Calculated properties

m-HfO$_2$, oxygen–hafnium divacancy, O site type: 3 × Hf at mean 2.08 Å, spin polarization 2 μB at q = +2 and 1 μB at q = +1
functional: r2SCAN
remark: one charge would lose its carrier to a band; such values missed their lab check
accepting-mode phonon energy ħΩ for charge state +2, along the +2/+1 configuration coordinate: 25 meV
Franck–Condon energy E$_{FC}$ in final charge state +1, from the ground-state geometry of initial charge state +2: 1.20 eV
S$_{HR}$ in charge state +1, from the geometry of charge state +2: 32
accepting-mode phonon energy ħΩ for charge state +1, along the +2/+1 configuration coordinate: 32 meV
emission FWHM at 0 K for electron capture in charge state +2: 0.52 eV

cubic Sc2O3 [Ia-3], Mg on Sc's site, on the Sc site with 6 O neighbours at a mean 2.12 Å, net spin 2 μB at charge +1 and 1 μB at charge 0
functional: HISS
remark: the same atoms are lower as another defect; such values missed their lab check
accepting-mode phonon energy ħΩ for charge state +1, along the +1/0 configuration coordinate: 44 meV
Franck–Condon energy E$_{FC}$ in final charge state 0, from the ground-state geometry of initial charge state +1: 1.57 eV
S$_{HR}$ in charge state 0, from the geometry of charge state +1: 30
accepting-mode phonon energy ħΩ for charge state 0, along the +1/0 configuration coordinate: 49 meV
emission FWHM at 0 K for electron capture in charge state +1: 0.67 eV

monoclinic ZrO$_2$ [P2$_1$/c], Ga dopant on a Zr site, net magnetization 3 μB (q = +2), 2 μB (q = +1)
functional: r2SCAN
remark: the same atoms are lower as another defect; one charge would lose its carrier to a band; such values missed their lab check
accepting-mode phonon energy ħΩ for charge state +2, along the +2/+1 configuration coordinate: 21 meV
Franck–Condon energy E$_{FC}$ in final charge state +1, from the ground-state geometry of initial charge state +2: 0.70 eV
S$_{HR}$ in charge state +1, from the geometry of charge state +2: 18
accepting-mode phonon energy ħΩ for charge state +1, along the +2/+1 configuration coordinate: 29 meV
emission FWHM at 0 K for electron capture in charge state +2: 0.43 eV

zircon-type HfSiO$_4$, Mn dopant on a Hf site, net magnetization 5 μB (q = +2), 4 μB (q = +1)
functional: DD-r²SCAN
remark: the spin is unsure; one vibration describes it poorly; such values missed their lab check
accepting-mode phonon energy ħΩ for charge state +2, along the +2/+1 configuration coordinate: 25 meV
S$_{HR}$ in charge state +1, from the geometry of charge state +2: 51
accepting-mode phonon energy ħΩ for charge state +1, along the +2/+1 configuration coordinate: 33 meV
emission FWHM at 0 K for electron capture in charge state +2: 0.56 eV

rhombohedral LaAlO$_3$, vacant Al site, net magnetization 0 μB (q = -1), 1 μB (q = -2)
functional: HSE06
remark: one charge is never the lowest (negative U); one vibration describes it poorly; such values missed their lab check
accepting-mode phonon energy ħΩ for charge state -1, along the -1/-2 configuration coordinate: 85 meV
accepting-mode phonon energy ħΩ for charge state -2, along the -1/-2 configuration coordinate: 39 meV

tetragonal SrTiO3 [I4/mcm], vacancy of Ti, net spin 1 μB at charge -3 and 0 μB at charge -4
functional: DD-r²SCAN
remark: one charge is never the lowest (negative U); depends on the cell's size; may include a distortion of the host itself; such values missed their lab check
accepting-mode phonon energy ħΩ for charge state -3, along the -3/-4 configuration coordinate: 31 meV
Franck–Condon energy E$_{FC}$ in final charge state -4, from the ground-state geometry of initial charge state -3: 1.76 eV
S$_{HR}$ in charge state -4, from the geometry of charge state -3: 46
accepting-mode phonon energy ħΩ for charge state -4, along the -3/-4 configuration coordinate: 34 meV
emission FWHM at 0 K for electron capture in charge state -3: 0.64 eV

beta-Si$_3$N$_4$ [P6$_3$/m], defect pair of a Ti dopant on a Si site and a C dopant on a Si site, net magnetization 1 μB (q = +1), 0 μB (q = 0), metastable geometry for q = +1
functional: DD-r²SCAN
remark: such values missed their lab check
accepting-mode phonon energy ħΩ for charge state +1, along the +1/0 configuration coordinate: 57 meV
Franck–Condon energy E$_{FC}$ in final charge state 0, from the ground-state geometry of initial charge state +1: 0.92 eV
S$_{HR}$ in charge state 0, from the geometry of charge state +1: 13
accepting-mode phonon energy ħΩ for charge state 0, along the +1/0 configuration coordinate: 65 meV
emission FWHM at 0 K for electron capture in charge state +1: 0.63 eV

cubic In$_2$O$_3$, Ca dopant on an In site, In site type: 6 × O at mean 2.18 Å, spin polarization 1 μB at q = 0 and 0 μB at q = -1
functional: HSE06
remark: the same atoms are lower as another defect; such values missed their lab check
accepting-mode phonon energy ħΩ for charge state 0, along the 0/-1 configuration coordinate: 23 meV
Franck–Condon energy E$_{FC}$ in final charge state -1, from the ground-state geometry of initial charge state 0: 1.22 eV
S$_{HR}$ in charge state -1, from the geometry of charge state 0: 34
accepting-mode phonon energy ħΩ for charge state -1, along the 0/-1 configuration coordinate: 32 meV
emission FWHM at 0 K for electron capture in charge state 0: 0.51 eV

InGaZnO4 [P2/m], Sn on Ga's site next to a vacancy of Zn, with its cations ordered, net spin 1 μB at charge 0 and 0 μB at charge -1
functional: r2SCAN
remark: one charge is never the lowest (negative U); such values missed their lab check
accepting-mode phonon energy ħΩ for charge state 0, along the 0/-1 configuration coordinate: 31 meV
Franck–Condon energy E$_{FC}$ in final charge state -1, from the ground-state geometry of initial charge state 0: 0.41 eV
S$_{HR}$ in charge state -1, from the geometry of charge state 0: 7.8
accepting-mode phonon energy ħΩ for charge state -1, along the 0/-1 configuration coordinate: 37 meV
emission FWHM at 0 K for electron capture in charge state 0: 0.37 eV

wurtzite AlN, Be dopant on an Al site, net magnetization 1 μB (q = 0), 0 μB (q = -1)
functional: HSE06
remark: such values missed their lab check
accepting-mode phonon energy ħΩ for charge state 0, along the 0/-1 configuration coordinate: 46 meV
Franck–Condon energy E$_{FC}$ in final charge state -1, from the ground-state geometry of initial charge state 0: 1.29 eV
S$_{HR}$ in charge state -1, from the geometry of charge state 0: 19
accepting-mode phonon energy ħΩ for charge state -1, along the 0/-1 configuration coordinate: 64 meV
emission FWHM at 0 K for electron capture in charge state 0: 0.56 eV

cubic Y$_2$O$_3$, O self-interstitial, net magnetization 1 μB (q = +1), 0 μB (q = 0)
functional: DD-r²SCAN
remark: such values missed their lab check
accepting-mode phonon energy ħΩ for charge state +1, along the +1/0 configuration coordinate: 26 meV
Franck–Condon energy E$_{FC}$ in final charge state 0, from the ground-state geometry of initial charge state +1: 1.70 eV
S$_{HR}$ in charge state 0, from the geometry of charge state +1: 49
accepting-mode phonon energy ħΩ for charge state 0, along the +1/0 configuration coordinate: 32 meV
emission FWHM at 0 K for electron capture in charge state +1: 0.53 eV

rutile TiO$_2$, Cu dopant on a Ti site, net magnetization 5 μB (q = +2), 4 μB (q = +1), metastable geometry for q = +1
functional: DD-r²SCAN
remark: the same atoms are lower as another defect; depends on the cell's size; such values missed their lab check
accepting-mode phonon energy ħΩ for charge state +2, along the +2/+1 configuration coordinate: 28 meV
Franck–Condon energy E$_{FC}$ in final charge state +1, from the ground-state geometry of initial charge state +2: 1.17 eV
S$_{HR}$ in charge state +1, from the geometry of charge state +2: 32
accepting-mode phonon energy ħΩ for charge state +1, along the +2/+1 configuration coordinate: 31 meV
emission FWHM at 0 K for electron capture in charge state +2: 0.50 eV

α-quartz SiO2 [P3221], P on Si's site next to interstitial O, net spin 1 μB at charge 0 and 0 μB at charge -1, in a metastable form at charge 0
functional: r2SCAN
remark: one vibration describes it poorly; such values missed their lab check
accepting-mode phonon energy ħΩ for charge state 0, along the 0/-1 configuration coordinate: 30 meV
S$_{HR}$ in charge state -1, from the geometry of charge state 0: 42
accepting-mode phonon energy ħΩ for charge state -1, along the 0/-1 configuration coordinate: 48 meV
emission FWHM at 0 K for electron capture in charge state 0: 0.62 eV

wurtzite GaN [P6$_3$mc], defect pair of a Zn dopant on a Ga site and a Li dopant on a Ga site, net magnetization 2 μB (q = +1), 1 μB (q = 0)
functional: HSE06
remark: such values missed their lab check
accepting-mode phonon energy ħΩ for charge state +1, along the +1/0 configuration coordinate: 38 meV
Franck–Condon energy E$_{FC}$ in final charge state 0, from the ground-state geometry of initial charge state +1: 1.02 eV
S$_{HR}$ in charge state 0, from the geometry of charge state +1: 22
accepting-mode phonon energy ħΩ for charge state 0, along the +1/0 configuration coordinate: 43 meV
emission FWHM at 0 K for electron capture in charge state +1: 0.51 eV

β-SiC, Zn dopant on a Si site, net magnetization 1 μB (q = -1), 0 μB (q = -2)
functional: r2SCAN
remark: such values missed their lab check
accepting-mode phonon energy ħΩ for charge state -1, along the -1/-2 configuration coordinate: 47 meV
Franck–Condon energy E$_{FC}$ in final charge state -2, from the ground-state geometry of initial charge state -1: 0.33 eV
S$_{HR}$ in charge state -2, from the geometry of charge state -1: 5.2
accepting-mode phonon energy ħΩ for charge state -2, along the -1/-2 configuration coordinate: 54 meV

sinoite (Si$_2$N$_2$O), Sc dopant on a Si site, net magnetization 1 μB (q = 0), 0 μB (q = -1)
functional: r2SCAN
remark: such values missed their lab check
accepting-mode phonon energy ħΩ for charge state 0, along the 0/-1 configuration coordinate: 26 meV
Franck–Condon energy E$_{FC}$ in final charge state -1, from the ground-state geometry of initial charge state 0: 0.59 eV
S$_{HR}$ in charge state -1, from the geometry of charge state 0: 9.8
accepting-mode phonon energy ħΩ for charge state -1, along the 0/-1 configuration coordinate: 45 meV
emission FWHM at 0 K for electron capture in charge state 0: 0.56 eV